Computed values

formula  case  functional  remark  result
bare W(110)  reaction HfCp(NMe2)3 → C11H22HfN3* + H* (by C-H scission; HfCp(NMe2)3 = (cyclopentadienyl)tris(dimethylamido)hafnium) at a full inhibitor layer of butyl(dimethylamino)dimethylsilane (bound by SiMe2(nBu)(NMe2) → SiC8H20N* + ½ H2; 2.0 per nm²), less one molecule per cell,, 1.48 nm² cell, gas at 10 Pa  transition-state theory on optB88-vdW//r2SCAN+rVV10  not checked against measurements; assumes that the H is carried off; from a constrained structure, not a true saddle; the top may be a constrained point on the way into the layer; with estimated vibrations  log₁₀ of the net reaction rate per surface site (s⁻¹) at 150 °C, side reactions ignored 3.7; log₁₀ of the net reaction rate per surface site (s⁻¹) at 250 °C, side reactions ignored 1.7; log₁₀ of the net reaction rate per surface site (s⁻¹) at 350 °C, side reactions ignored 0.4
amorphous SiO2 with 4.1 OH per nm²  reaction O-[C8H11O2Si]* + Ru(EtCp)2 → O-Ru(EtCp)* + [C8H11O2Si]EtCp (Ru(EtCp)2 = bis(ethylcyclopentadienyl)ruthenium) at a full inhibitor layer of trimethoxy(phenyl)silane (bound by SiPh(OMe)3 + H* → SiC8H11O2* + CH4O; 2.1 per nm²), less one molecule per cell,, 1.45 nm² cell, gas at 10 Pa  transition-state theory on HSE06-D3(BJ)//r2SCAN+rVV10  not checked against measurements; a higher saddle may lie on the way; from a constrained structure, not a true saddle; one patch of a glass that a learned potential made; the reference layer relaxed to a lower form; the slab has a lower form; with estimated vibrations  log₁₀ of the net reaction rate per surface site (s⁻¹) at 150 °C, side reactions ignored -49.7; log₁₀ of the net reaction rate per surface site (s⁻¹) at 250 °C, side reactions ignored -40.5; log₁₀ of the net reaction rate per surface site (s⁻¹) at 350 °C, side reactions ignored -34.2
amorphous Al2O3 with 7.2 OH/nm²  reaction [C5H7O2]* + Hf(NMe2)4 → NMe2* + [C5H7O2]Hf(NMe2)3* (Hf(NMe2)4 = tetrakis(dimethylamido)hafnium) at a full inhibitor layer of acetylacetone (enol) (bound by Hacac + OH* → C5H7O2* + H2O; 3.6 per nm²), 1.11 nm² cell, gas at 10 Pa  transition-state theory on r2SCAN+rVV10  not checked against measurements; a higher saddle may lie on the way; from a constrained structure, not a true saddle; one patch of a glass that a learned potential made; the product can fall back, so it assumes a further step that takes 1 s; the slab has a lower form; with estimated vibrations  log₁₀ of the net reaction rate per surface site (s⁻¹) at 150 °C, side reactions ignored -21.6; log₁₀ of the net reaction rate per surface site (s⁻¹) at 250 °C, side reactions ignored -21.0; log₁₀ of the net reaction rate per surface site (s⁻¹) at 350 °C, side reactions ignored -20.6
amorphous HfO2 with 6.7 OH/nm²  reaction O-H* + Hf(OtBu)4 → O-Hf(OtBu)3* + tBuOH (Hf(OtBu)4 = tetrakis(tert-butoxo)hafnium) at a full inhibitor layer of aniline (bound by aniline + OH* → C6H6N* + H2O; 4.2 per nm²), less one molecule per cell,, 1.19 nm² cell, gas at 10 Pa  transition-state theory on HSE06-D3(BJ)//r2SCAN+rVV10  not checked against measurements; a surface atom is drawn up, over an unknown barrier; an unconfirmed saddle; crowded by its periodic images; one patch of a glass that a learned potential made; with estimated vibrations  log₁₀ of the net reaction rate per surface site (s⁻¹) at 150 °C, side reactions ignored -12.0; log₁₀ of the net reaction rate per surface site (s⁻¹) at 250 °C, side reactions ignored -10.9; log₁₀ of the net reaction rate per surface site (s⁻¹) at 350 °C, side reactions ignored -10.1
a-Si3N4 with an areal density of 4.3 per nm² for NH2 and 4.3 per nm² for NH  reaction RuO4 → RuO4* (in which the surface's Si-N bond parts) at a full inhibitor layer of trichloro(propyl)silane (bound by Si(nPr)Cl3 + H* → SiC3H7Cl2* + HCl; 2.6 per nm²), less one molecule per cell,, 1.16 nm² cell, gas at 10 Pa  transition-state theory on optB88-vdW//r2SCAN+rVV10  not checked against measurements; a structure isn't fully relaxed; from a constrained structure, not a true saddle; its edge-sharing tetrahedra may be unusually reactive; its electronic state is in doubt; one patch of a glass that a learned potential made; the final products' energy is unknown; the slab has a lower form; with estimated vibrations  log₁₀ of the net reaction rate per surface site (s⁻¹) at 150 °C, side reactions ignored -35.7; log₁₀ of the net reaction rate per surface site (s⁻¹) at 250 °C, side reactions ignored -28.8; log₁₀ of the net reaction rate per surface site (s⁻¹) at 350 °C, side reactions ignored -24.0
Co(0001) (clean surface)  reaction HfCl4 → HfCl4* (between the inhibitors) at a full inhibitor layer of (dimethylamino)trimethylsilane (bound by SiMe3(NMe2) → SiC5H14N* + ½ H2; 2.0 per nm²), 1.47 nm² cell, gas at 10 Pa  transition-state theory on optB88-vdW//r2SCAN+rVV10  not checked against measurements; from a constrained structure, not a true saddle; the inhibitors move aside, over an unknown barrier; the product can fall back, so it assumes a further step that takes 1 s; the top may be a constrained point on the way into the layer; with estimated vibrations  log₁₀ of the net reaction rate per surface site (s⁻¹) at 150 °C, side reactions ignored 4.2; log₁₀ of the net reaction rate per surface site (s⁻¹) at 250 °C, side reactions ignored 3.7; log₁₀ of the net reaction rate per surface site (s⁻¹) at 350 °C, side reactions ignored 1.1
bare TiN(100)  reaction SiMe2(tBu)(NMe2) → SiMe2(tBu)* + NMe2* (SiMe2(tBu)(NMe2) = (tert-butyl)(dimethylamino)dimethylsilane), 1.16 nm² cell, gas at 10 Pa  transition-state theory on rev-vdW-DF2//r2SCAN+rVV10  this method missed its lab check on sticking probabilities; the product can fall back, so it assumes a further step that takes 1 s  log₁₀ of the net reaction rate per surface site (s⁻¹) at 150 °C, side reactions ignored -12.5; log₁₀ of the net reaction rate per surface site (s⁻¹) at 250 °C, side reactions ignored -12.7; log₁₀ of the net reaction rate per surface site (s⁻¹) at 350 °C, side reactions ignored -13.0; log₁₀ of the net reaction rate per surface site (s⁻¹) at 450 °C, side reactions ignored -13.2
Mo(110) (clean surface)  reaction MoCl5 → MoCl5* (between the inhibitors) at a full inhibitor layer of butylamine (bound by BuNH2 → C4H10N* + ½ H2; 5.9 per nm²), less one molecule per cell,, 1.54 nm² cell, gas at 10 Pa  transition-state theory on optB88-vdW//r2SCAN+rVV10  not checked against measurements; from a constrained structure, not a true saddle; the adsorbed precursor is ionized, so this holds only at about one per cell; the top may be a constrained point on the way into the layer; with estimated vibrations  log₁₀ of the net reaction rate per surface site (s⁻¹) at 250 °C, side reactions ignored 4.0; log₁₀ of the net reaction rate per surface site (s⁻¹) at 400 °C, side reactions ignored 4.1; log₁₀ of the net reaction rate per surface site (s⁻¹) at 550 °C, side reactions ignored 4.0
Ru(0001) (clean surface)  reaction C2H5O* → C2H4O + H* at a full inhibitor layer of ethanol (bound by EtOH → C2H5O* + ½ H2; 5.7 per nm²), 1.57 nm² cell  transition-state theory on rev-vdW-DF2//r2SCAN+rVV10  r2SCAN+rVV10 missed its lab check on layers' densities and losses; the loss may only thin the layer  log₁₀ of the net reaction rate per surface site (s⁻¹) at 150 °C, side reactions ignored 5.7; log₁₀ of the net reaction rate per surface site (s⁻¹) at 250 °C, side reactions ignored 8.0; log₁₀ of the net reaction rate per surface site (s⁻¹) at 350 °C, side reactions ignored 9.2; log₁₀ of the net reaction rate per surface site (s⁻¹) at 450 °C, side reactions ignored 9.9
bare Cu(111)  reaction Ru(EtCp)2 → C14H17Ru* + H* (by C-H scission; Ru(EtCp)2 = bis(ethylcyclopentadienyl)ruthenium) at a full inhibitor layer of ethanethiol (bound by EtSH → C2H5S* + ½ H2; 6.1 per nm²), less one molecule per cell,, 1.48 nm² cell, gas at 10 Pa  transition-state theory on rev-vdW-DF2//r2SCAN+rVV10  not checked against measurements; assumes that the H is carried off; with estimated vibrations  log₁₀ of the net reaction rate per surface site (s⁻¹) at 150 °C, side reactions ignored -11.0; log₁₀ of the net reaction rate per surface site (s⁻¹) at 250 °C, side reactions ignored -9.0; log₁₀ of the net reaction rate per surface site (s⁻¹) at 350 °C, side reactions ignored -7.6
amorphous Ta2O5 with 4.7 OH/nm²  reaction O-[C3H9Si]* + MoO2Cl2 → O-MoOCl2(O[C3H9Si])* at a full inhibitor layer of (dimethylamino)trimethylsilane (bound by SiMe3(NMe2) + H* → SiC3H9* + C2H7N; 3.9 per nm²), 1.27 nm² cell, gas at 10 Pa  transition-state theory on ωB97M-V//r2SCAN+rVV10  not checked against measurements; one patch of a glass that a learned potential made; the product can fall back, so it assumes a further step that takes 1 s; the slab has a lower form; with estimated vibrations  log₁₀ of the net reaction rate per surface site (s⁻¹) at 250 °C, side reactions ignored -19.9; log₁₀ of the net reaction rate per surface site (s⁻¹) at 400 °C, side reactions ignored -17.4; log₁₀ of the net reaction rate per surface site (s⁻¹) at 550 °C, side reactions ignored -16.9